Computed values

With r2SCAN+D3(BJ), we obtain for ordered Ga0.75Al0.25Se0.5S0.5 (space group P3m1, #156) (+1.2% uniaxial strain along [1-100]) an electron band mass of 0.50 m0.